First-principles data

| Compound | Symmetry | Functional | Remark | Result |
|---|---|---|---|---|
| trigonal LiCuAl2O4 | P-3m1 | r2SCAN meta-GGA | - | theoretical least direct gap 3.03 eV |
| LiBa2AgSe2F2 | P-4m2 | HSE06 hybrid DFT | - | theoretical least direct gap 3.00 eV; theoretical band gap with spin-orbit coupling 2.89 eV; density 5.47 g/cm³; energy above competing phases 19 meV/atom |
| rhombohedral SmBr2F | R3m | HSE06 hybrid DFT | 4f levels left out | theoretical least direct gap 4.95 eV; theoretical band gap with spin-orbit coupling 4.66 eV |
| orthorhombic Cs10Mg7Zn3As10 | Pmm2 | HSE06 hybrid DFT | - | theoretical least direct gap 1.29 eV; theoretical band gap with spin-orbit coupling 1.15 eV |
| delafossite CuInO2 | - | HSE06 hybrid DFT | - | theoretical least direct gap 2.68 eV |
| Ge3Si5 | P-3m1 | HSE06 hybrid DFT | - | theoretical least direct gap 0.92 eV; theoretical band gap with spin-orbit coupling 0.37 eV |
| orthorhombic MgSn2O3 | Pnma | HSE06 hybrid DFT | - | theoretical least direct gap 2.04 eV; theoretical band gap with spin-orbit coupling 1.61 eV |
| ZnWN2 | P63/mmc | HSE06 hybrid DFT | - | theoretical least direct gap 2.23 eV; theoretical band gap with spin-orbit coupling 1.20 eV |
| Si2O3 | R-3c | HSE06 hybrid DFT | - | theoretical least direct gap 5.75 eV |
| Cs4NaSnWO3F9 | P3m1 | HSE06 hybrid DFT | - | theoretical least direct gap 4.49 eV; theoretical band gap with spin-orbit coupling 4.49 eV |
| tetragonal Zn2InNbN4 | I-42m | HSE06 hybrid DFT | - | theoretical least direct gap 3.26 eV; theoretical band gap with spin-orbit coupling 3.04 eV |
| triclinic KSnF3 | P-1 | HSE06 hybrid DFT | - | theoretical least direct gap 4.24 eV; theoretical band gap with spin-orbit coupling 4.14 eV |